Simulation summary

Li2PdH2 (I4/mmm)
functional: r2SCAN
shear modulus of elasticity: 33 GPa
Young's modulus E: 80 GPa